Relaxed structures from a DFT study of a free-standing (001) film of 6 cation layers cut from polar orthorhombic (Pca21) HfO2; polar axis c, 1×2 cell, with 2 × (OH⁻ added on the positive face and H⁺ added on the negative face), doped with 2 N for O and 1 O vacancy per 52 Å² cell

They can include metastable forms, forms that only their symmetry keeps from distorting, and reference structures, such as a clean host or a free molecule. Many lattices were held, and may come from another functional. Learned potentials proposed many of the starting structures, and made any amorphous part.

A film (4 H, 24 Hf, 2 N and 47 O atoms), relaxed in r2SCAN+rVV10:
77
Lattice="5.0147 0 0 0 10.4495 0 0 0 30.5" pbc="T T F"
H 1.592 1.916 7.003
O 2.214 1.282 7.391
O 2.763 4.138 7.441
H 3.525 4.757 7.394
O 4.721 5.972 8.069
O 0.662 8.594 8.14
O 0.355 3.205 8.275
O 4.433 0.595 8.687
Hf 3.59 2.443 8.687
Hf 1.254 4.892 8.735
Hf 1.248 10.398 8.774
Hf 4.111 7.678 8.884
O 2.433 6.495 9.722
O 2.838 9.144 9.745
O 2.237 1.33 9.991
O 2.75 3.858 9.977
O 0.483 4.619 10.66
O 4.769 7.19 10.666
O 0.544 9.787 10.712
O 4.573 2.106 10.789
Hf 3.777 0.252 11.096
Hf 1.579 8.044 11.137
Hf 3.694 5.349 11.188
Hf 1.383 2.784 11.283
O 2.41 6.583 12.369
O 2.902 9.19 12.359
O 2.382 1.337 12.456
O 2.799 3.985 12.473
O 4.736 0.642 13.056
O 4.714 5.85 13.052
O 0.588 8.447 13.071
O 0.512 3.269 13.186
Hf 3.767 2.396 13.693
Hf 1.438 5.061 13.732
Hf 3.835 7.658 13.655
Hf 1.453 10.256 13.664
O 2.451 6.463 14.911
O 2.405 1.217 14.955
O 2.843 3.838 14.967
O 2.884 9.071 14.966
O 4.731 1.92 15.547
O 4.803 7.11 15.466
O 0.505 9.785 15.522
O 0.547 4.578 15.661
Hf 1.465 8.005 16.141
Hf 3.784 0.17 16.241
Hf 1.444 2.734 16.193
Hf 3.793 5.411 16.193
O 2.845 3.955 17.445
O 2.433 6.608 17.429
O 2.399 1.387 17.45
O 2.788 9.208 17.639
O 0.381 8.45 17.821
O 4.769 0.76 18.015
O 0.41 3.327 18.126
O 4.687 5.943 18.129
Hf 1.479 5.055 18.548
Hf 3.678 2.46 18.747
Hf 1.302 10.159 18.749
Hf 3.807 7.691 18.836
O 2.406 1.149 19.888
O 1.877 6.565 19.926
O 4.79 9.317 19.946
N 2.528 3.915 20.116
O 2.297 9.137 20.505
O 4.778 1.796 20.725
O 4.346 6.792 20.804
Hf 1.575 2.437 21.298
Hf 3.668 0.059 21.354
Hf 2.818 5.616 21.405
Hf 0.794 8.098 21.465
O 2.487 1.187 22.486
O 4.793 9.389 22.538
O 1.784 6.803 22.578
N 1.985 4.024 22.844
H 1.38 4.59 23.432
H 2.52 3.451 23.497

A film (4 H, 24 Hf, 2 N and 47 O atoms), relaxed in r2SCAN+rVV10:
77
Lattice="5.0147 0 0 0 10.4495 0 0 0 30.6" pbc="T T F"
H 1.617 1.934 7.015
O 2.237 1.3 7.407
H 3.541 4.774 7.401
O 2.779 4.156 7.452
O 4.742 5.988 8.075
O 0.667 8.622 8.133
O 0.372 3.221 8.283
O 4.453 0.619 8.725
Hf 3.608 2.465 8.701
Hf 1.271 4.907 8.748
Hf 1.268 10.413 8.787
Hf 4.128 7.693 8.887
O 2.45 6.512 9.73
O 2.853 9.16 9.746
O 2.254 1.351 10.007
O 2.769 3.876 9.987
O 0.503 4.632 10.674
O 4.79 7.204 10.667
O 0.565 9.799 10.719
O 4.592 2.134 10.821
Hf 3.802 0.271 11.102
Hf 1.597 8.057 11.145
Hf 3.715 5.367 11.198
Hf 1.412 2.801 11.303
O 2.425 6.597 12.381
O 2.923 9.205 12.361
O 2.409 1.352 12.475
O 2.82 4.007 12.483
O 4.769 0.661 13.053
O 4.734 5.861 13.056
O 0.598 8.463 13.07
O 0.559 3.281 13.23
Hf 3.817 2.405 13.696
Hf 3.843 7.671 13.677
Hf 1.479 10.255 13.665
Hf 1.456 5.096 13.751
O 2.454 6.474 14.922
O 2.457 1.222 14.973
O 2.876 3.859 14.954
O 2.878 9.081 14.974
O 4.817 7.104 15.455
O 0.49 9.829 15.496
O 4.757 1.953 15.578
O 0.542 4.55 15.76
Hf 1.536 2.727 16.106
Hf 3.781 5.442 16.239
Hf 1.445 8.051 16.17
Hf 3.817 0.183 16.299
O 2.412 6.67 17.416
O 2.258 1.418 17.53
O 2.725 3.951 17.464
O 2.738 9.285 17.622
O 0.31 8.552 17.789
O 4.679 0.866 18.06
O 4.655 5.988 18.092
Hf 1.442 5.148 18.62
Hf 1.28 10.283 18.731
Hf 3.726 7.722 18.859
Hf 3.471 2.47 18.976
O 0.242 3.449 18.96
O 2.015 6.592 19.921
O 4.811 9.398 19.913
O 2.115 1.205 20.144
N 2.53 4.021 20.071
O 2.325 9.09 20.371
O 4.405 6.94 20.676
O 4.482 1.67 20.857
Hf 0.985 3.043 21.041
Hf 3.744 10.316 21.231
Hf 0.967 7.918 21.422
Hf 3.138 5.436 21.464
O 4.892 4.482 21.736
O 4.905 9.336 22.47
O 2.052 6.775 22.553
N 2.266 3.622 22.741
H 3.111 3.132 23.02
H 1.782 3.916 23.585

A film (4 H, 24 Hf, 2 N and 47 O atoms), relaxed in r2SCAN+rVV10:
77
Lattice="5.0147 0 0 0 10.4495 0 0 0 30.4" pbc="T T F"
H 1.567 1.898 7.012
O 2.19 1.263 7.398
O 2.746 4.118 7.446
H 3.508 4.736 7.398
O 4.703 5.955 8.08
O 0.65 8.571 8.151
O 0.337 3.186 8.285
O 4.415 0.572 8.676
Hf 3.572 2.42 8.692
Hf 1.238 4.874 8.741
Hf 1.228 10.379 8.78
Hf 4.096 7.661 8.894
O 2.415 6.477 9.733
O 2.819 9.125 9.753
O 2.221 1.306 9.998
O 2.733 3.839 9.979
O 0.462 4.602 10.665
O 4.75 7.176 10.68
O 0.52 9.766 10.723
O 4.556 2.075 10.787
Hf 3.754 0.23 11.109
Hf 1.564 8.025 11.145
Hf 3.672 5.332 11.198
Hf 1.361 2.765 11.281
O 2.388 6.566 12.379
O 2.878 9.173 12.36
O 2.354 1.316 12.469
O 2.777 3.961 12.473
O 4.701 0.613 13.089
O 4.692 5.848 13.062
O 0.577 8.435 13.114
O 0.474 3.249 13.161
Hf 3.734 2.385 13.715
Hf 1.404 5.026 13.729
Hf 3.826 7.645 13.661
Hf 1.434 10.256 13.688
O 2.421 6.456 14.918
O 2.852 9.061 14.918
O 2.356 1.206 14.977
O 2.788 3.827 14.964
O 4.703 1.899 15.546
O 0.445 4.57 15.585
O 4.737 7.165 15.564
O 0.483 9.724 15.644
Hf 1.511 7.949 16.084
Hf 3.77 0.173 16.244
Hf 1.407 2.777 16.208
Hf 3.737 5.401 16.273
O 2.703 4.006 17.443
O 2.387 1.398 17.481
O 2.23 6.607 17.469
O 2.672 9.164 17.495
O 0.324 3.287 18.006
O 4.698 0.616 18.058
O 4.591 5.982 18.105
Hf 1.304 5.005 18.701
Hf 1.469 10.323 18.742
Hf 3.677 2.451 18.805
Hf 3.526 7.646 18.968
O 0.311 8.625 19.011
O 2.24 1.281 20.017
N 2.599 3.836 19.951
O 2.09 6.427 19.988
N 2.604 9.17 20.243
O 4.707 1.673 20.587
O 0.129 4.373 20.749
O 4.406 6.957 20.76
Hf 1.044 8.018 21.092
Hf 1.409 2.85 21.249
Hf 3.58 0.179 21.333
Hf 3.336 5.229 21.275
O 0.07 9.524 21.973
O 2.114 6.872 22.488
O 2.366 1.244 22.629
O 2.426 3.998 22.562
H 1.812 6.566 23.347
H 2.679 1.748 23.388

A film (4 H, 24 Hf, 2 N and 47 O atoms), relaxed in r2SCAN+rVV10:
77
Lattice="5.0147 0 0 0 10.4495 0 0 0 30.3" pbc="T T F"
H 1.501 1.92 6.993
O 2.123 1.285 7.38
O 2.674 4.14 7.428
H 3.436 4.759 7.381
O 4.632 5.975 8.062
O 0.575 8.595 8.13
O 0.269 3.207 8.276
O 4.346 0.598 8.673
Hf 3.501 2.445 8.676
Hf 1.168 4.897 8.727
Hf 1.159 10.4 8.764
Hf 4.023 7.682 8.876
O 2.344 6.499 9.718
O 2.749 9.147 9.735
O 2.153 1.331 9.978
O 2.668 3.864 9.961
O 0.398 4.626 10.655
O 4.681 7.193 10.658
O 0.455 9.791 10.705
O 4.486 2.1 10.79
Hf 3.686 0.25 11.089
Hf 1.488 8.046 11.131
Hf 3.608 5.356 11.183
Hf 1.299 2.787 11.267
O 2.808 9.19 12.343
O 2.291 1.333 12.443
O 2.716 3.982 12.45
O 2.319 6.588 12.366
O 4.636 0.629 13.082
O 4.616 5.862 13.064
O 0.486 8.454 13.072
O 0.428 3.268 13.157
Hf 3.684 2.403 13.677
Hf 1.35 5.065 13.712
Hf 3.737 7.666 13.664
Hf 1.377 10.253 13.659
O 2.315 1.228 14.936
O 2.754 3.855 14.925
O 2.326 6.485 14.927
O 2.766 9.073 14.916
O 4.665 7.177 15.546
O 4.648 1.932 15.553
O 0.419 4.577 15.573
O 0.443 9.77 15.583
Hf 3.726 0.168 16.178
Hf 1.376 2.788 16.16
Hf 3.691 5.403 16.206
Hf 1.379 7.992 16.191
O 2.349 1.369 17.426
O 2.715 3.975 17.398
O 2.751 9.189 17.437
O 2.28 6.588 17.458
O 0.375 3.271 18.013
O 4.665 0.619 18.091
O 4.604 5.897 18.067
O 0.385 8.522 18.214
Hf 1.467 10.302 18.623
Hf 3.69 2.447 18.707
Hf 1.343 5.01 18.675
Hf 3.628 7.655 18.785
N 2.694 3.844 19.905
O 2.256 1.271 19.951
O 2.198 6.428 19.967
N 2.595 9.134 20.13
O 4.729 1.757 20.58
O 4.579 7.054 20.583
O 0.262 4.442 20.717
Hf 3.624 0.205 21.2
Hf 1.499 2.866 21.194
Hf 3.472 5.241 21.177
Hf 1.246 7.934 21.16
O 0.146 9.526 21.742
O 2.541 4.048 22.489
O 2.459 1.244 22.564
O 2.329 6.885 22.558
H 2.817 1.743 23.307
H 2 6.356 23.293

A film (4 H, 24 Hf, 2 N and 47 O atoms), relaxed in r2SCAN+rVV10:
77
Lattice="5.0147 0 0 0 10.4495 0 0 0 30.4" pbc="T T F"
H 1.551 1.9 7.01
O 2.172 1.266 7.399
O 2.725 4.122 7.45
H 3.486 4.741 7.403
O 4.682 5.958 8.081
O 0.623 8.578 8.147
O 0.316 3.19 8.287
O 4.393 0.577 8.689
Hf 3.551 2.426 8.695
Hf 1.215 4.877 8.744
Hf 1.207 10.382 8.782
Hf 4.074 7.664 8.896
O 2.393 6.481 9.734
O 2.796 9.128 9.751
O 2.198 1.312 9.998
O 2.712 3.843 9.984
O 0.441 4.607 10.668
O 4.729 7.179 10.682
O 0.5 9.769 10.725
O 4.534 2.083 10.793
Hf 3.735 0.234 11.106
Hf 1.544 8.028 11.147
Hf 3.65 5.336 11.201
Hf 1.341 2.77 11.285
O 2.367 6.569 12.38
O 2.86 9.176 12.357
O 2.336 1.319 12.464
O 2.757 3.965 12.481
O 4.683 0.617 13.09
O 4.671 5.85 13.065
O 0.559 8.438 13.118
O 0.457 3.252 13.168
Hf 3.715 2.386 13.717
Hf 1.38 5.031 13.735
Hf 3.808 7.648 13.663
Hf 1.419 10.261 13.684
O 2.397 6.463 14.916
O 2.835 9.067 14.913
O 2.346 1.208 14.962
O 2.769 3.833 14.977
O 4.691 1.9 15.547
O 0.424 4.578 15.6
O 4.715 7.166 15.565
O 0.477 9.734 15.656
Hf 1.491 7.955 16.089
Hf 3.751 0.169 16.234
Hf 1.387 2.781 16.218
Hf 3.695 5.397 16.27
O 2.383 1.378 17.433
O 2.694 3.998 17.485
O 2.196 6.604 17.462
O 2.697 9.155 17.486
O 0.332 3.268 18.02
O 4.675 0.642 18.088
O 4.562 5.986 18.09
Hf 1.217 5.026 18.686
Hf 1.471 10.343 18.741
Hf 3.645 2.39 18.805
Hf 3.507 7.68 18.956
O 0.317 8.597 18.984
O 2.599 3.882 19.931
N 2.205 1.323 20.004
O 2.105 6.392 19.973
N 2.609 9.149 20.233
O 0.143 4.402 20.598
O 4.631 1.784 20.707
O 4.407 6.967 20.771
Hf 1.029 8.058 21.075
Hf 1.381 2.784 21.216
Hf 3.347 5.271 21.244
Hf 3.472 0.239 21.337
O 0.067 9.587 21.878
O 2.459 4.003 22.487
O 2.129 6.88 22.46
O 2.264 1.287 22.686
H 1.819 6.558 23.31
H 2.627 1.838 23.39

A film (4 H, 24 Hf, 2 N and 47 O atoms), relaxed in r2SCAN+rVV10:
77
Lattice="5.0147 0 0 0 10.4495 0 0 0 30.5" pbc="T T F"
H 1.501 1.925 7.016
O 2.123 1.291 7.405
H 3.434 4.765 7.41
O 2.672 4.147 7.458
O 4.63 5.98 8.089
O 0.571 8.602 8.158
O 0.267 3.214 8.305
O 4.344 0.605 8.702
Hf 3.498 2.452 8.703
Hf 1.165 4.903 8.757
Hf 1.157 10.407 8.79
Hf 4.02 7.687 8.903
O 2.341 6.505 9.748
O 2.746 9.153 9.76
O 2.15 1.339 10.002
O 2.666 3.871 9.993
O 0.394 4.633 10.683
O 4.678 7.199 10.685
O 0.453 9.798 10.732
O 4.485 2.108 10.817
Hf 3.684 0.257 11.113
Hf 3.604 5.362 11.214
Hf 1.485 8.051 11.158
Hf 1.297 2.795 11.295
O 2.316 6.595 12.399
O 2.807 9.196 12.368
O 2.291 1.34 12.464
O 2.715 3.99 12.487
O 4.635 0.638 13.106
O 4.615 5.868 13.091
O 0.481 8.459 13.095
O 0.428 3.276 13.184
Hf 3.684 2.411 13.703
Hf 1.342 5.073 13.748
Hf 3.735 7.67 13.694
Hf 1.376 10.258 13.68
O 2.764 9.076 14.94
O 2.32 1.235 14.95
O 2.756 3.862 14.973
O 2.321 6.489 14.964
O 4.66 1.941 15.573
O 0.412 4.583 15.609
O 4.66 7.176 15.572
O 0.446 9.777 15.593
Hf 3.727 0.173 16.181
Hf 1.384 2.799 16.194
Hf 3.675 5.408 16.244
Hf 1.368 7.998 16.226
O 2.375 1.375 17.426
O 2.729 3.988 17.487
O 2.278 6.605 17.511
O 2.755 9.203 17.46
O 0.406 3.268 18.043
O 4.684 0.652 18.085
O 4.617 5.906 18.084
O 0.361 8.546 18.188
Hf 1.475 10.306 18.632
Hf 3.733 2.421 18.718
Hf 1.285 5.021 18.754
Hf 3.625 7.67 18.824
O 2.306 1.315 19.894
O 2.715 3.81 19.95
O 2.243 6.381 20.027
N 2.544 9.144 20.155
O 4.755 1.77 20.615
O 0.278 4.421 20.646
O 4.645 7.052 20.564
Hf 3.523 5.279 21.224
Hf 1.251 7.988 21.241
Hf 3.573 0.255 21.287
Hf 1.548 2.73 21.313
O 0.049 9.447 21.865
O 2.378 1.242 22.447
O 2.517 4.117 22.442
N 2.599 6.993 22.66
H 3.289 7.669 22.993
H 2.245 6.511 23.484

A film (4 H, 24 Hf, 2 N and 47 O atoms), relaxed in r2SCAN+rVV10:
77
Lattice="5.0147 0 0 0 10.4495 0 0 0 30.4" pbc="T T F"
H 1.706 2.017 6.998
O 2.316 1.388 7.412
H 3.606 4.876 7.428
O 2.844 4.256 7.479
O 4.804 6.08 8.076
O 0.721 8.717 8.17
O 0.441 3.317 8.309
Hf 3.671 2.571 8.725
Hf 1.342 0.065 8.798
O 4.52 0.714 8.759
Hf 1.33 5.007 8.771
Hf 4.18 7.777 8.898
O 2.915 9.254 9.733
O 2.501 6.611 9.756
O 2.313 1.459 10.006
O 2.831 3.984 10.017
O 0.553 4.745 10.696
O 4.837 7.308 10.687
O 4.658 2.234 10.812
O 0.659 9.913 10.759
Hf 3.888 0.373 11.085
Hf 1.65 8.137 11.145
Hf 1.461 2.916 11.312
Hf 3.766 5.471 11.261
O 2.979 9.301 12.316
O 2.502 1.457 12.44
O 2.457 6.711 12.41
O 2.854 4.103 12.523
O 4.813 0.734 13.103
O 4.765 5.97 13.111
O 0.61 8.599 13.146
O 0.566 3.365 13.218
Hf 1.624 10.375 13.557
Hf 3.854 7.804 13.743
Hf 3.839 2.48 13.761
Hf 1.477 5.168 13.778
O 2.328 1.359 14.939
O 2.869 3.928 15.022
O 2.491 6.539 14.953
N 2.805 9.224 14.984
O 4.734 1.898 15.576
O 4.825 7.284 15.587
O 0.525 4.647 15.686
Hf 1.458 2.791 16.197
Hf 3.761 5.511 16.223
Hf 3.68 0.168 16.284
Hf 1.523 8.182 16.254
N 0.517 9.94 16.854
O 2.779 4.077 17.513
O 2.236 6.657 17.498
O 2.599 1.435 17.567
O 2.884 9.15 17.761
O 0.357 3.215 17.959
O 4.587 6.058 18.121
Hf 1.252 5.038 18.546
Hf 1.351 10.328 18.739
Hf 3.668 2.681 18.975
Hf 3.525 7.608 19.039
O 0.287 8.609 19.314
O 4.81 0.969 19.614
O 2.218 3.846 19.956
O 2.052 6.348 19.99
O 2.369 1.366 20.102
O 2.567 9.082 20.383
O 4.693 3.902 20.483
O 4.402 6.737 20.885
Hf 0.969 7.925 21.195
Hf 3.148 5.109 21.291
Hf 3.721 0.273 21.386
Hf 1.209 2.538 21.447
O 0.032 9.375 22.103
O 4.578 1.807 22.215
O 2.159 3.9 22.51
O 2.096 6.705 22.517
O 2.086 0.805 22.561
H 1.352 0.185 22.727
H 1.835 6.433 23.402

A film (4 H, 24 Hf, 2 N and 47 O atoms), relaxed in r2SCAN+rVV10:
77
Lattice="5.0147 0 0 0 10.4495 0 0 0 31" pbc="T T F"
H 1.82 1.434 6.989
O 2.059 1.26 7.904
H 3.142 5.004 7.85
O 2.387 4.401 7.994
O 4.907 9.113 8.193
O 4.707 6.284 8.426
O 4.935 3.489 8.619
Hf 3.23 2.675 9.059
Hf 0.934 10.395 9.211
Hf 0.911 5.064 9.377
Hf 3.995 7.831 9.471
O 4.392 1.122 9.747
O 2.423 9.179 10.065
O 2.44 6.487 10.244
O 1.995 1.344 10.547
O 2.533 3.837 10.539
O 4.98 9.307 10.784
O 4.92 6.764 10.969
O 0.121 4.186 11.174
Hf 3.514 0.238 11.482
Hf 3.542 5.354 11.727
Hf 1.344 8.045 11.802
Hf 1.267 2.712 12.009
O 4.816 1.337 12.567
O 2.844 9.173 12.721
O 2.301 6.553 12.936
O 2.702 3.926 13.024
O 2.414 1.245 13.072
O 4.669 5.832 13.515
N 0.399 8.677 13.478
O 0.486 3.314 13.874
Hf 3.805 7.675 14.216
Hf 3.709 2.45 14.275
Hf 1.568 10.141 14.328
Hf 1.349 5.121 14.361
O 2.411 1.285 15.536
O 2.832 3.86 15.532
O 2.445 6.43 15.524
N 2.884 9.086 15.465
O 4.781 1.831 15.958
O 4.849 7.059 15.971
O 0.506 9.786 16.129
O 0.493 4.554 16.25
Hf 1.477 7.998 16.722
Hf 3.757 0.128 16.759
Hf 1.434 2.756 16.759
Hf 3.753 5.424 16.815
O 2.404 1.369 18.028
O 2.806 3.967 18.036
O 2.404 6.615 18.046
O 2.833 9.216 18.187
O 4.782 0.744 18.542
O 0.419 8.456 18.452
O 0.435 3.273 18.64
O 4.686 5.956 18.705
Hf 1.388 5.065 19.236
Hf 3.75 2.388 19.276
Hf 1.369 10.222 19.25
Hf 3.79 7.723 19.446
O 2.354 1.202 20.542
O 2.708 3.794 20.49
O 2.294 6.369 20.543
O 4.97 9.45 20.577
O 2.484 9.071 20.916
O 0.255 4.376 21.249
O 4.759 1.73 21.277
O 4.606 6.998 21.312
Hf 3.777 0.07 21.836
Hf 1.508 2.768 21.777
Hf 3.468 5.26 21.786
Hf 0.979 8.179 22.001
O 2.534 3.991 23.013
O 2.32 1.123 23.063
O 2.263 6.886 23.092
O 4.904 9.41 23.106
H 2.395 1.264 24.011
H 2.138 6.613 24.005

A film (4 H, 24 Hf, 2 N and 47 O atoms), relaxed in r2SCAN+rVV10:
77
Lattice="5.0147 0 0 0 10.4495 0 0 0 30.3" pbc="T T F"
H 1.626 1.903 6.989
O 2.237 1.272 7.399
O 2.775 4.136 7.442
H 3.536 4.755 7.386
O 4.739 5.982 8.044
O 0.668 8.614 8.18
O 0.367 3.203 8.275
O 4.439 0.596 8.742
Hf 3.6 2.457 8.704
Hf 1.262 4.898 8.729
Hf 1.263 10.421 8.8
Hf 4.109 7.675 8.87
O 2.434 6.511 9.698
O 2.846 9.156 9.738
O 2.241 1.358 9.993
O 2.759 3.878 9.981
O 0.483 4.64 10.646
O 4.769 7.22 10.658
O 4.582 2.119 10.795
O 0.586 9.825 10.791
Hf 3.794 0.265 11.089
Hf 1.589 8.041 11.117
Hf 3.694 5.365 11.208
Hf 1.378 2.824 11.293
O 2.391 6.599 12.324
O 2.901 9.192 12.333
O 2.407 1.354 12.422
O 2.791 4.005 12.493
O 4.716 5.896 13.028
O 4.707 0.635 13.126
O 0.483 3.248 13.182
O 0.585 8.492 13.261
Hf 1.497 10.306 13.56
Hf 3.744 2.417 13.738
Hf 3.772 7.623 13.707
Hf 1.419 5.098 13.761
O 2.252 1.248 14.916
N 2.412 6.485 14.91
O 2.819 9.17 14.919
O 2.753 3.817 14.993
O 4.616 1.872 15.606
O 0.382 4.541 15.626
O 4.709 7.196 15.629
Hf 1.479 7.95 16.12
Hf 3.649 0.091 16.237
Hf 1.355 2.753 16.164
Hf 3.627 5.418 16.215
N 0.522 9.86 16.541
O 2.464 1.372 17.457
O 2.637 3.981 17.5
O 2.127 6.573 17.515
O 2.831 9.053 17.587
O 0.306 3.153 18.07
O 4.495 5.954 18.145
Hf 1.225 10.248 18.482
Hf 1.166 5.007 18.683
Hf 3.576 2.503 18.818
Hf 3.495 7.59 18.918
O 4.426 0.57 19.017
O 0.34 8.469 19.098
O 2.026 1.337 19.943
O 2.523 3.866 19.966
O 2.084 6.384 19.993
O 2.542 9.137 20.198
O 0.109 4.49 20.579
O 4.315 7.016 20.9
Hf 3.625 0.271 21.027
O 4.455 2.097 21.031
Hf 0.975 8.023 21.086
Hf 1.317 2.787 21.271
Hf 3.301 5.264 21.282
O 0.042 9.614 21.809
O 2.282 1.152 22.461
O 2.329 4.031 22.513
O 2.072 6.867 22.489
H 2.659 1.507 23.273
H 1.729 6.508 23.311

A film (4 H, 24 Hf, 2 N and 47 O atoms), relaxed in r2SCAN+rVV10:
77
Lattice="5.0147 0 0 0 10.4495 0 0 0 31" pbc="T T F"
H 2.263 3.565 7.018
H 3.394 4.609 7.592
N 2.657 3.954 7.871
O 2.838 0.768 8.171
O 0.283 8.962 8.487
O 4.789 6.022 8.554
O 0.359 1.901 8.738
Hf 1.262 0.113 9.165
Hf 3.517 2.303 9.191
Hf 1.348 5.089 9.327
Hf 4.056 7.715 9.392
N 2.366 6.555 10.198
O 2.784 9.212 10.287
O 2.664 3.831 10.476
O 2.263 1.296 10.596
O 0.294 4.477 10.971
O 0.397 9.801 11.095
O 4.56 1.95 11.227
O 4.734 7.174 11.175
Hf 1.508 8.08 11.614
Hf 3.599 5.382 11.663
Hf 3.685 0.19 11.759
Hf 1.312 2.765 11.773
O 2.307 6.596 12.899
O 2.769 9.176 12.945
O 2.271 1.351 13.041
O 2.688 3.998 12.977
O 4.637 5.862 13.536
O 0.376 3.288 13.633
O 0.438 8.494 13.582
O 4.621 0.643 13.658
Hf 3.66 2.428 14.245
Hf 1.335 5.063 14.241
Hf 3.733 7.634 14.189
Hf 1.351 10.247 14.241
O 2.3 1.226 15.521
O 2.724 3.844 15.502
O 2.344 6.446 15.46
O 2.775 9.058 15.504
O 4.698 7.111 16.018
O 4.635 1.937 16.093
O 0.4 4.558 16.145
O 0.421 9.772 16.099
Hf 3.694 0.16 16.733
Hf 1.351 2.768 16.745
Hf 1.369 7.977 16.71
Hf 3.669 5.405 16.757
O 2.323 1.367 18.009
O 2.725 3.975 18.012
O 2.316 6.607 18.007
O 2.764 9.215 18.133
O 0.363 8.445 18.444
O 4.698 0.727 18.521
O 0.366 3.283 18.627
O 4.606 5.946 18.661
Hf 3.676 2.392 19.24
Hf 1.309 5.071 19.217
Hf 1.31 10.226 19.22
Hf 3.711 7.713 19.403
O 2.286 1.205 20.515
O 2.643 3.797 20.462
O 2.229 6.375 20.51
O 4.909 9.462 20.55
O 2.42 9.073 20.871
O 4.69 1.738 21.249
O 0.193 4.386 21.229
O 4.542 7.001 21.263
Hf 3.712 0.073 21.803
Hf 1.442 2.77 21.75
Hf 3.401 5.263 21.757
Hf 0.91 8.184 21.959
O 2.247 1.121 23.033
O 2.47 3.994 22.985
O 2.199 6.892 23.053
O 4.832 9.405 23.073
H 2.318 1.254 23.982
H 2.082 6.635 23.971

A film (4 H, 24 Hf, 2 N and 47 O atoms), relaxed in r2SCAN+rVV10:
77
Lattice="5.0147 0 0 0 10.4495 0 0 0 31.1" pbc="T T F"
H 2.004 3.83 7.003
H 3.163 4.741 7.728
N 2.402 4.074 7.906
O 2.428 0.891 8.123
O 0.092 8.997 8.599
O 4.626 6.023 8.69
Hf 3.185 2.355 9.146
O 0.019 1.797 9.233
Hf 1.115 0.051 9.36
Hf 1.206 5.148 9.501
Hf 3.912 7.718 9.537
N 2.247 6.597 10.347
O 2.65 9.25 10.377
O 2.581 3.863 10.525
O 2.247 1.351 10.686
O 0.22 4.478 11.142
O 4.638 7.207 11.297
O 0.306 9.86 11.268
Hf 3.52 5.385 11.8
Hf 1.421 8.091 11.79
Hf 3.599 0.23 11.944
O 4.406 2.07 12.008
Hf 1.247 2.783 11.98
O 2.268 6.607 13.033
O 2.625 4.01 13.071
O 2.729 9.169 13.052
O 2.127 1.299 13.167
O 4.602 5.843 13.64
O 0.419 8.47 13.7
O 0.444 3.294 13.938
O 4.484 0.497 13.971
Hf 3.682 2.397 14.304
Hf 3.711 7.629 14.326
Hf 1.314 5.091 14.419
Hf 1.308 10.234 14.421
O 2.292 1.242 15.626
O 2.77 3.854 15.594
O 2.366 6.454 15.599
O 2.759 9.049 15.625
O 4.72 7.103 16.117
O 4.632 1.951 16.225
O 0.45 4.596 16.331
O 0.44 9.759 16.287
Hf 3.695 0.179 16.834
Hf 1.369 2.769 16.841
Hf 3.681 5.389 16.894
Hf 1.381 7.961 16.865
O 2.325 1.358 18.113
O 2.738 3.958 18.125
O 2.334 6.59 18.136
O 2.779 9.205 18.249
O 4.696 0.71 18.638
O 0.383 8.414 18.596
O 0.383 3.264 18.751
O 4.613 5.935 18.793
Hf 1.314 5.053 19.34
Hf 1.317 10.22 19.331
Hf 3.687 2.38 19.35
Hf 3.714 7.707 19.54
O 2.295 1.195 20.625
O 2.661 3.787 20.578
O 2.241 6.363 20.632
O 4.926 9.464 20.676
O 2.436 9.064 20.988
O 0.21 4.383 21.342
O 4.698 1.736 21.367
O 4.552 6.998 21.395
Hf 3.723 0.071 21.921
Hf 1.454 2.762 21.863
Hf 3.415 5.255 21.876
Hf 0.921 8.185 22.084
O 2.256 1.118 23.148
O 2.482 3.986 23.1
O 2.21 6.89 23.174
O 4.841 9.405 23.196
H 2.334 1.262 24.095
H 2.103 6.644 24.097

A film (4 H, 24 Hf, 2 N and 47 O atoms), relaxed in r2SCAN+rVV10:
77
Lattice="5.0147 0 0 0 10.4495 0 0 0 30.6" pbc="T T F"
H 4.812 6.486 7.006
H 3.094 0.147 7.509
O 2.354 0.801 7.572
O 2.267 4.129 7.571
N 4.939 6.505 8.018
O 4.556 9.581 8.025
O 5.001 2.075 8.181
Hf 3.135 2.581 8.426
Hf 1.315 5.269 8.894
Hf 0.78 0.354 8.953
Hf 4.01 7.967 9.187
N 2.463 6.628 9.907
O 2.46 9.328 9.941
O 2.366 1.441 10.035
O 2.723 3.861 10.066
O 0.279 4.382 10.486
O 0.036 9.4 10.525
O 4.924 1.484 10.68
O 4.833 6.951 10.778
Hf 3.531 0.178 11.305
Hf 1.339 2.799 11.307
Hf 3.616 5.354 11.257
Hf 1.468 7.987 11.272
O 2.246 1.301 12.575
O 2.684 3.922 12.583
O 2.292 6.515 12.561
O 2.739 9.127 12.562
O 0.325 3.239 13.148
O 4.588 0.59 13.228
O 4.622 5.81 13.195
O 0.402 8.445 13.211
Hf 3.644 2.371 13.842
Hf 1.324 4.996 13.844
Hf 3.701 7.575 13.823
Hf 1.303 10.201 13.853
O 2.273 1.175 15.103
O 2.695 3.779 15.111
O 2.307 6.384 15.094
O 2.742 9.005 15.124
O 4.62 1.876 15.678
O 0.365 4.487 15.739
O 4.66 7.065 15.659
O 0.393 9.72 15.71
Hf 3.663 0.105 16.334
Hf 1.344 7.92 16.329
Hf 1.326 2.715 16.354
Hf 3.646 5.348 16.37
O 2.303 1.313 17.607
O 2.698 3.921 17.623
O 2.293 6.555 17.631
O 2.743 9.163 17.745
O 4.677 0.677 18.12
O 0.343 8.392 18.064
O 0.342 3.231 18.233
O 4.584 5.889 18.273
Hf 3.654 2.339 18.847
Hf 1.286 5.019 18.835
Hf 1.286 10.174 18.828
Hf 3.686 7.658 19.013
O 2.265 1.154 20.12
O 2.627 3.745 20.074
O 2.208 6.322 20.13
O 4.892 9.417 20.163
O 2.403 9.023 20.48
O 0.176 4.336 20.837
O 4.67 1.689 20.855
O 4.524 6.951 20.872
Hf 3.693 0.023 21.412
Hf 1.424 2.718 21.359
Hf 3.384 5.212 21.371
Hf 0.891 8.135 21.569
O 2.23 1.073 22.642
O 2.451 3.942 22.595
O 2.183 6.848 22.666
O 4.812 9.356 22.684
H 2.312 1.219 23.589
H 2.084 6.616 23.594
